Q: What does DD-RSH-CAM with spin-orbit coupling give for Ag3SI (R3)?
A: The calculated bandgap difference (lowest direct − fundamental, DD-RSH-CAM) is 0.44 eV.

Task: estimate the r2SCAN+rVV10 result for NaLi4Sb4 (Immm).
Answer: mass per unit volume 4.62 g cm⁻³, E_hull (compound itself excluded from the hull) 63 meV per atom, cohesion energy 2.56 eV atom⁻¹ and DOS at E_F 0.19 per eV per atom

Q: What does r2SCAN+rVV10 give for SrHfN2 (P63/mmc)?
A: The average electron effective mass is 0.32 mₑ.

Task: estimate the DD-r2SCANH with spin-orbit coupling result for Cu4TiTe4 (P-43m).
Answer: DD-r2SCANH minimum direct gap minus fundamental gap 0.14 eV

Q: What does DFT-r2SCAN give for Nowotny–Juza lithium zinc nitride?
A: The electronic contribution to the dielectric constant is 6.47, the minimum optical vibrational frequency is 342 cm^-1, the top of the phonon spectrum at Γ with the LO–TO correction applied is 610 cm^-1 and the in-phase vibration frequency of Li and its periodic replicas is 461 cm^-1.

Q: What does r2SCAN+rVV10 give for CaLaSi4 (I-4m2)?
A: The net magnetization is 0.00 μ_B/atom.

Q: What does DFT-HSE06 give for K2NiP2 (Cmcm)?
A: The calculated band gap is 0.00 eV.

Task: estimate the DFT-r2SCAN result for OsSeS (Pmn21).
Answer: volume 17.0 A^3/atom

Task: estimate the DFT-HSE06 result for CsCuO2 (Cmcm).
Answer: calculated band gap 3.00 eV

Task: estimate the DFT-r2SCAN result for Ra2H3Br (P-3m1).
Answer: formation energy per atom -1.07 eV atom⁻¹

Q: What does an independent-particle absorption spectrum (r2SCAN, shifted to HSE06's gap) give for SrSeBr (P21/c) (remark: by direct transitions alone, 0.49 eV above the indirect gap)?
A: The optical absorption edge taken at α = 1 μm⁻¹ is 2.26 eV.

Q: What does DFT-r2SCAN give for LiCaN (P42/mmc)?
A: The volume is 15.3 A^3/atom.